First-principles data

Task: estimate the r2SCAN+rVV10 result for VS2 in P3, #143.
Answer: ρ 3.48 g/cc, decomposition energy (negative if stable) 36 meV/atom, E_coh 4.72 eV/atom and density of states at the Fermi level 0.25 per eV per atom

Q: What does HSE06 give for BiAs3O6 in P2_1, #4?
A: The heat of formation is -1.17 eV/atom.

Task: estimate the r2SCAN+rVV10 result for ScCsTeSe in P2_1/m, #11.
Answer: total magnetic moment per atom 0.00 μB per atom

Q: What does r2SCAN give for a neutral Se vacancy defect (VSe) in WLi3Cs2As3Se in Pc, #7?
A: The change in net spin moment caused by a single vacancy is 0.00 μ_B.

Q: What does r2SCAN give for the (10-14) face of BiPb2TlCs4F12 in R-3, #148 (remark: from the mean of two faces 0.6 eV apart)?
A: The VBM depth below vacuum (semi-local functional) is 4.65 eV and the E_vac − E_CBM (semilocal DFT) is 0.70 eV.

Q: What does r2SCAN give for V26RhN27 in P-6m2, #187?
A: The atomic volume is 8.6 Å^3/atom.

Task: estimate the r2SCAN result for Zn2Ag2Zr3 in I4/mmm, #139.
Answer: bulk modulus 116 GPa

Q: What does r2SCAN give for the (130) face of Ta5C4H in I4/m, #87?
A: The surface energy per unit area is 1.90 J/m2.

Task: estimate the HSE06 result for BiYOS2 in P4/nmm, #129.
Answer: calculated direct band gap 1.14 eV and calculated energy gap including spin-orbit interaction 0.52 eV

Task: estimate the r2SCAN+rVV10 result for La5Au2Bi3Sb2 in P-3m1.
Answer: bulk modulus 66 GPa

Q: What does r2SCAN give for Mn3GeC in Pm-3m?
A: The ρ is 6.48 g/cc, the decomposition energy (negative if stable) is 53 meV/atom, the E_coh is 4.33 eV/atom and the density of states at the Fermi level is 0.67 per eV per atom.

Task: estimate the r2SCAN result for Zr3C in R-3m, #166.
Answer: shear modulus of elasticity 46 GPa and Young's modulus 123 GPa

Task: estimate the LDA result for Hf2ScAuN2 in P6_3/mmc, #194.
Answer: total magnetic moment per atom 0.00 μB per atom

Q: What does r2SCAN give for MoV3C3 in I-43m, #217?
A: The ρ is 6.64 g/cc, the decomposition energy (negative if stable) is 26 meV/atom, the E_coh is 6.59 eV/atom and the density of states at the Fermi level is 0.48 per eV per atom.

Q: What does r2SCAN give for the (10-10) face of Th3Sr2CSb3 in P6_3/mcm, #193?
A: The E_vac − E_F is 3.59 eV.

Q: What does r2SCAN give for Mo2HfO6 in P2_1/c, #14?
A: The shear modulus of elasticity is 122 GPa and the Young's modulus is 317 GPa.

Q: What does r2SCAN give for CeCoSi2 in Cmcm?
A: The mean energy for a set of vacant lattice sites is 2.03 eV.

Q: What does r2SCAN give for NiY in Cmcm, #63?
A: The RMS Fermi velocity v_F,rms is 4.44 10⁵ m/s, the intraband plasma frequency for a-axis polarisation is 4.39 eV, the ω_p (E ∥ b) is 3.24 eV and the c-axis plasma frequency is 5.22 eV.

Q: What does r2SCAN give for KAlTe2 in I-42d?
A: The total magnetic moment per atom is 0.00 μB per atom.

Q: What does r2SCAN give for FeGaAl in I4mm?
A: The ρ is 6.53 g/cc, the decomposition energy (negative if stable) is 68 meV/atom, the E_coh is 3.82 eV/atom and the density of states at the Fermi level is 0.03 per eV per atom.

Q: What does r2SCAN give for TaAg3Te2Se2 in Cmm2, #35?
A: The total magnetic moment per atom is 0.00 μB per atom.

Q: What does r2SCAN+rVV10 give for HfYRb2O3N in Cmce, #64?
A: The heat of formation is -2.55 eV/atom.

Task: estimate the HSE06 result for PbTiO3 in Fd-3m.
Answer: calculated band gap E_g 0.00 eV

Task: estimate the r2SCAN result for TcRe4C3 in P3m1, #156.
Answer: atomic volume 11.1 Å^3/atom

Task: estimate the HSE06 with spin-orbit coupling where it matters, averaged at 300 K, over all directions result for Be2MgCaTe4 in I-4, #82.
Answer: ⟨m_h*⟩ (HSE06) 0.70 mₑ

Task: estimate the HSE06 result for GeSi19C20 in P3m1.
Answer: calculated band gap E_g 3.10 eV

Q: What does r2SCAN give for the (001) face of Ti4N5 in I4/m, #87 (remark: on (001), N next to Ti, H to N and Ti)?
A: The DFT-r2SCAN reaction barrier for NH3 dissociation from the adsorbed molecular precursor is 0.75 eV and the DFT-r2SCAN transition-state energy for bond cleavage in NH3 is -0.1 eV.

Task: estimate the r2SCAN result for the (10-10) face of Zr3N in R-3c, #167.
Answer: E_vac − E_F 3.05 eV

Task: estimate the r2SCAN result for CaPdIn2 in Cmcm.
Answer: total magnetic moment per atom 0.00 μB per atom

Task: estimate the the study of a defect in HSE06 (with r2SCAN+rVV10's lattice and size correction) result for a S vacancy defect (VS) in SiTeS in P-1, #2.
Answer: E_A − E_VBM of the defect (HSE06) 2.43 eV and HSE06-calculated depth of the deepest anion vacancy defect level, measured from the nearer of the VBM and CBM 0.11 eV

Task: estimate the r2SCAN+U+rVV10 result for MnAg2TeO6 in P-31c, #163.
Answer: ρ 6.54 g/cc and decomposition energy (negative if stable) -30 meV/atom

Task: estimate the HSE06 result for Bi3Lu5S12 in C2, #5.
Answer: calculated direct band gap 3.06 eV